crystal  space group  system  theory  ΔE_OH* (RPBE) [eV]  chlorine adsorption energy calculated with the RPBE functional [eV]  RPBE adsorption energy of Cl relative to that of OH [eV]
B2 MnZn  Pm-3m  (100) surface  RPBE  -1.22  -1.99  -0.77